## Hf2CN (P4/mmm, tetragonal)
DFT-PBE results
average volume per atom: 12.2 Å3/atom